Calculated properties

non-polar orthorhombic (Pbcn) HfO2 with Fe on 18.8% of the cation sites and compensating vacancies on 4.69% of the O sites, stress-free, one quasi-random Hf26Fe6O61 cell by r2SCAN+rVV10 (remark: not checked against measurements) → calculated band gap (counting any defect levels) 1.73 eV
monoclinic Hf0.5Zr0.5O2, space group P21/c, with Si substituted on 6.25% of the cation sublattice, coherent with the (111) plane of the polar phase at -3% biaxial strain, in its own most stable orientation, one SQS supercell (Hf15Zr15Si2O64) by DFT (PBEsol) (remark: not checked against measurements; the monoclinic phase is strongly distorted) → calculated band gap (counting any defect levels) 4.04 eV
La/Nb co-doped tetragonal HfO2 (P42/nmc) with 12.5% La and 12.5% Nb on the cation sites, fully relaxed Hf24La4Nb4O64 supercell, one special quasi-random structure by HSE06 on r2SCAN+rVV10 geometries (remark: not checked against measurements) → calculated band gap (counting any defect levels) 4.69 eV
rutile TiO2, (110) film at +2% biaxial strain, space group Ima2 by DD-PBE0 on r2SCAN+rVV10 geometries (remark: not checked against measurements) → calculated band gap 3.10 eV
layered hexagonal phase of GaN with an yttrium cation fraction of 8.33%, constrained to stay flat, lattice-matched in plane to wurtzite (0001), biaxially strained by +2%, one SQS supercell (Ga44Y4N48) by r2SCAN+rVV10 (remark: the same calculation in HSE06 missed its lab check) → calculated band gap (counting any defect levels) 1.95 eV
Er-doped tetragonal (P42/nmc) HfO2 with Er on 12.5% of cation sites and compensating vacancies on 3.12% of O sites, fully relaxed Hf28Er4O62 supercell, one special quasi-random structure by DFT (PBEsol) (remark: not checked against measurements; the tetragonal cell is distorted, and is tetragonal only on average; 4f levels left out) → calculated band gap (counting any defect levels) 4.32 eV
anatase TiO2 co-doped with 4 In and 4 Ta on Ti sites per 8 formula units, lowest-energy config. found, stress = 0, SG P2/c by DFT (PBEsol) (remark: not checked against measurements) → calculated band gap 3.63 eV
4H-KNbO3, P21, fully optimized at zero pressure by HSE06 on r2SCAN+rVV10 geometries (remark: not checked against measurements; the 4H hexagonal cell's phonons weren't tested) → calculated band gap 4.02 eV
wurtzite-structure GaN containing 8.33 at.% strontium and 8.33 at.% tin relative to total cations, fully relaxed Ga40Sr4Sn4N48 supercell, one special quasi-random structure by r2SCAN+rVV10 (remark: the same calculation in HSE06 missed its lab check) → calculated band gap (counting any defect levels) 1.25 eV
bilayer of α-In2Se3 (fourfold side down) in AbBcA CaAbC stacking, stacking sequence read from the bottom up, capital letters denote anions by DFT-LDA (remark: not checked against measurements; rough, as the gap is nearly or fully closed; a layer's own planes slip at some shifts, so it may keep its form only by symmetry; a negative gap means that bands overlap) → calculated band gap -0.08 eV
ZrO2:Be (3.12 cat%) in the monoclinic P21/c phase with compensating V_O on 1.56% of sites, coherent with the (001) plane of the polar phase at 0% biaxial strain, in its own most stable orientation, one SQS supercell (Zr31BeO63) by HSE06 on r2SCAN+rVV10 geometries (remark: not checked against measurements) → calculated band gap (counting any defect levels) 5.14 eV
HfO2:N in the monoclinic P21/c phase, N on 3.12% of the anion sublattice, compensating V_O on 1.56% of sites, epitaxially matched to polar-phase (001) at +2% in-plane biaxial strain, oriented to minimize its own energy, Hf32O61N2 cell by HSE06 on r2SCAN+rVV10 geometries (remark: not checked against measurements) → calculated band gap (counting any defect levels) 4.98 eV
wurtzite Al0.75Sc0.25N with Hf on 6.25% of the cation sites and compensating vacancies on 2.08% of the cation sites, (0001) film at +2% biaxial strain, one quasi-random Al32Sc12Hf3N48 cell by HSE06 on r2SCAN+rVV10 geometries (remark: this method missed its lab check) → calculated band gap (counting any defect levels) 3.64 eV
monoclinic polymorph of Hf0.5Zr0.5O2 (space group P21/c), coherent with the (001) plane of the polar phase at -2% biaxial strain, in its own most stable orientation, one SQS supercell (Hf16Zr16O64) by DFT (PBEsol) (remark: not checked against measurements) → calculated band gap 3.75 eV
rutile TiO2 with 1 La_Ti and 1 H_i per 16-f.u. cell, minimum-energy configuration among those examined, symmetry P1, at zero applied stress by DFT-LDA (remark: not checked against measurements; the rutile cell is partly reconstructed; the rutile cell can't hold a distortion that may lower it) → calculated band gap 1.93 eV
zinc blende AlN with Yb on 33.3% of the cation sites, stress-free, one quasi-random Al32Yb16N48 cell by HSE06 on r2SCAN+rVV10 geometries (remark: this method missed its lab check; 4f levels left out) → calculated band gap (counting any defect levels) 3.87 eV
antipolar orthorhombic (Pbca) Hf0.5Zr0.5O2 with Sc on 6.25% of cation sites, compensating vacancies on 1.56% and uncompensated vacancies on 1.56% of O sites, fully relaxed Hf15Zr15Sc2O62 supercell, one special quasi-random structure by DFT (PBEsol) (remark: not checked against measurements) → calculated band gap (counting any defect levels) 1.24 eV
polar orthorhombic (Pca21) Hf0.5Zr0.5O2 with Sc on 6.25% of the cation sites and compensating vacancies on 1.56% of the O sites, (111) film at -1% biaxial strain, one quasi-random Hf15Zr15Sc2O63 cell, uniform polarization reversal through the tetragonal structure by HSE06 on r2SCAN+rVV10 geometries → calculated band gap (at the transition state) 5.48 eV
polar orthorhombic (Pca2_1) HfO2, Gd on 6.25% of cation sites, Ce on 3.12% of cation sites, compensating O vacancies on 1.56% of O sites, σ = 0, Hf29Gd2CeO63 SQS (one configuration), homogeneous P reversal through Pbcm, O anions traversing the metal planes by HSE06 on r2SCAN+rVV10 geometries (remark: 4f levels left out) → calculated band gap (at the transition state) 3.43 eV
HfO2:Gd (6.25 cat%) in the monoclinic P21/c phase with compensating V_O on 1.56% of sites, coherent with the (111) plane of the polar phase at +3% biaxial strain, in its own most stable orientation, one SQS supercell (Hf30Gd2O63) by HSE06 on r2SCAN+rVV10 geometries (remark: not checked against measurements; 4f levels left out) → calculated band gap (counting any defect levels) 5.46 eV
tetragonal (P42/nmc) Hf0.5Zr0.5O2 with Al on 9.38% of the cation sites and P on 9.38% of the cation sites, stress-free, one quasi-random Hf13Zr13Al3P3O64 cell by r2SCAN+rVV10 (remark: not checked against measurements; the tetragonal cell is distorted, and is tetragonal only on average) → calculated band gap (counting any defect levels) 4.26 eV
polar orthorhombic HfO2 (space group 29) with cation-site Nd at 6.25% and compensating O vacancies on 1.56% of the O sublattice, film orientation (111), +2% biaxial strain, Hf30Nd2O63 simulation cell, one quasi-random structure by r2SCAN meta-GGA (remark: not checked against measurements; 4f levels left out) → calculated band gap (counting any defect levels) 3.99 eV
heterostructure of monolayer MoS2 on polar monolayer α-In2Se3, √7×√7 on 2×2 cells, rotated by 19°, the polar layer strained to fit, the polar layer's dipole away from MoS2, which lies on its sixfold side by optB86b-vdW (remark: not checked against measurements) → calculated band gap 0.41 eV
polar orthorhombic Hf0.5Zr0.5O2 (space group 29) with cation-site Y at 6.25% and compensating O vacancies on 1.56% of the O sublattice, film orientation (001), -3% biaxial strain, Hf15Zr15Y2O63 simulation cell, one quasi-random structure by HSE06 on r2SCAN+rVV10 geometries (remark: not checked against measurements) → calculated band gap (counting any defect levels) 4.90 eV